Calculations on orthorhombic Be1 Se2 Zn1 (space group Pna2₁) with r²SCAN yield a Raman shift of the strongest line of 186 1/cm, a percentage contribution of the strongest mode to the total integrated Raman intensity of 41, a scattering efficiency of the strongest Raman line of 200 ×10⁻⁹ per cm per sr, a total Raman scattering efficiency S of 480 ×10⁻⁹ per cm per sr and a directionally averaged high-frequency permittivity of 5.97.
With r²SCAN+SOC, we obtain for tetragonal Ca1 Sn4 Te5 (space group I4/mmm) (remark: The undoped crystal's own electrons and holes change the coefficient by 10 μV/K or more up to 10¹⁹ per cm³ at 600 K and up to 10¹⁹ at 900 K, and the second set's often at heavier doping and lower temperature too. Those values hang on the gap, and on giving electrons and holes the same relaxation time. r2SCAN usually makes a gap too narrow. HSE06 gives these bands a gap of 0.32 eV) a σaa/τ at zero doping and T = 300 K of 0.074 ×10¹⁸ per Ω m s, a σaa/τ at zero doping and T = 600 K of 1.3 ×10¹⁸ per Ω m s, a σaa/τ at zero doping and T = 900 K of 4.6 ×10¹⁸ per Ω m s, a ratio of c-axis electrical conductivity to relaxation time at 300 K without doping of 0.015 ×10¹⁸ per Ω m s, a ratio of c-axis electrical conductivity to relaxation time at 600 K without doping of 0.25 ×10¹⁸ per Ω m s and a ratio of c-axis electrical conductivity to relaxation time at 900 K without doping of 1.1 ×10¹⁸ per Ω m s.
With r²SCAN+SOC, we obtain for p-type conduction in trigonal Al1 La1 O6 W1 (space group P312) a peak τ-scaled power factor σS²/τ at 300 K of 15 ×10¹⁰ W/(m K² s), a peak τ-scaled power factor σS²/τ at 600 K of 28 ×10¹⁰ W/(m K² s) and a peak τ-scaled power factor σS²/τ at 900 K of 33 ×10¹⁰ W/(m K² s).
Calculations on NASICON-type AgHf₂(PO₄)₃ with r²SCAN yield a total (electronic + ionic) dielectric constant of 12.1.
Calculations on monoclinic Cr1 Ga2 Mo1 O6 (space group C2/c) with r²SCAN+U yield a Mo a-axis RMS displacement at 298 K of 0.060 Å, a square root of the b-axis mean-square displacement of Mo at 298 K of 0.057 Å, a Mo c-axis RMS displacement at 298 K of 0.056 Å, an O a-axis RMS displacement at 298 K of 0.079 Å, a square root of the b-axis mean-square displacement of O at 298 K of 0.074 Å and an O c-axis RMS displacement at 298 K of 0.071 Å.
With r²SCAN, we obtain for monoclinic Nb2 O8 Ti1 Zn1 (space group P2) (T = 300 K) a lattice contribution to the thermal conductivity along a within one grain of size 100 nm of 2.8 W/m-K, a κL along b in a single 100 nm grain of 1.6 W/m-K and a c-axis κph within one 100 nm crystallite of 3.8 W/m-K.
Calculations on monoclinic Hf2 O12 P2 S1 (space group Cc) with r²SCAN (remark: signs depend on the cell's orientation) yield a linear electrooptic coefficient r11 (ionic term) of 0.78 pm/V, a linear electrooptic coefficient r62 (ionic term) of 0.32 pm/V, a linear electrooptic coefficient r23 (ionic term) of -0.12 pm/V, a linear electrooptic coefficient r51 (ionic term) of 0.09 pm/V, a linear electrooptic coefficient r53 (ionic term) of 0.33 pm/V and a linear electrooptic coefficient r13 (ionic term) of -0.01 pm/V.
With r²SCAN+U, we obtain for double perovskite Lu₂NiMnO₆ (T = 600 K) an ω at 50% κph accumulation of 57 1/cm and an ω at 90% κph accumulation of 229 1/cm.
Calculations on Ta₄AlC₃ MAX phase with r²SCAN yield a ħω_p,a of 3.7 eV and a Drude plasma energy ħω_p in the c direction of 3.0 eV.
With HSE06+SOC, we obtain for p-type conduction in trigonal Ca3 S1 Te2 (space group P3̄m1) a peak τ-scaled power factor σS²/τ at 300 K of 2.8 ×10¹⁰ W/(m K² s), a peak τ-scaled power factor σS²/τ at 600 K of 7.1 ×10¹⁰ W/(m K² s) and a peak τ-scaled power factor σS²/τ at 900 K of 12 ×10¹⁰ W/(m K² s).
With r²SCAN+U, we obtain for MnVO3 (space group P-1) an average on-site harmonic force constant for manganese of 146 N/m, an average on-site harmonic force constant for vanadium of 368 N/m and an average on-site harmonic force constant for oxygen of 197 N/m.
With HSE06+SOC, we obtain for electrons in In2GeSe4 (space group C2/m) a Seebeck coefficient S at T = 900 K and doping concentration 1e+18 cm⁻³ of -111 uV/K, a Seebeck coefficient S at T = 900 K and doping concentration 1e+19 cm⁻³ of -340 uV/K, a Seebeck coefficient S at T = 900 K and doping concentration 1e+20 cm⁻³ of -226 uV/K and a Seebeck coefficient S at T = 900 K and doping concentration 1e+21 cm⁻³ of -78 uV/K.